DFT results

Crystal & Case & Theory & Remark & Hf 4f7/2 XPS binding energy referred to the vacuum level of the surface before adsorption and calibrated to a single measured peak [eV] \\
\hline
(0001) surface of β-Si$_{3}$N$_{4}$ with NH$_{2}$ and NH coverages of 6.0 and 6.0 nm⁻² & Hf atom (in C12H30HfN3; bonded to 3 N, and to 2 N of the surface) of the adsorbed product of the step N-H* + Hf(NEt2)4 → N-Hf(NEt2)3* + HNEt2, surface concentration Γ = 0.67 nm⁻² & PBEsol ΔSCF on r2SCAN+rVV10 geometries & its lab check passed, but had no case like this; its calibration, in a metal, may not carry over; the product may have lower forms; less sure for a transition metal in a compound & 19.02 \\
clean monoclinic HfO$_{2}$($\bar{1}$11) surface & Hf atom (bonded to 4 N, and to 2 O of the surface) of intact adsorbed Hf(NEtMe)4, surface concentration Γ = 0.76 nm⁻² & r2SCAN ΔSCF on r2SCAN+rVV10 geometries & its lab check passed, but had no case like this; its calibration, in a metal, may not carry over; less sure for a transition metal in a compound & 20.66 \\
α-cristobalite SiO$_{2}$(101) surface with 4.9 single silanol groups per nm² & Hf atom (in C6H18HfN3OZn; bonded to O and 3 N) of the adsorbed product of the step Zn-O-H* + Hf(NMe2)4 → Zn-O-Hf(NMe2)3* + HNMe2 (earlier: ZnMe2 binds at O-H and loses Me as CH4, then H2O replaces the grafted group's Me with OH, releasing CH4), surface concentration Γ = 0.61 nm⁻² & PBEsol ΔSCF on r2SCAN+rVV10 geometries & its lab check passed, but had no case like this; its calibration, in a metal, may not carry over; the product may have lower forms; less sure for a transition metal in a compound & 20.77 \\
GaN(0001) with 0.75 ML OH and 0.25 ML H$_{2}$O together capping every top Ga atom & Hf atom (in Cl3Hf; bonded to 3 Cl, and to 3 O of the surface) of the adsorbed product of the step O-H* + HfCl4 → O-HfCl3* + HCl, surface concentration Γ = 0.95 nm⁻² & PBEsol ΔSCF on r2SCAN+rVV10 geometries & its lab check passed, but had no case like this; the slab has an unscreened polarization field; the surface is metastable, as it has a lower form; the slab's own field lowers the top's lines by roughly 0.2 eV against the substrate's; its calibration, in a metal, may not carry over; the product may have lower forms; less sure for a transition metal in a compound & 21.58 \\